Computed values

Calculations on K3CoF6 (space group Fm-3m) with r2SCAN (remark: without LO-TO splitting) yield a top zone-centre optical mode of 581 cm⁻¹.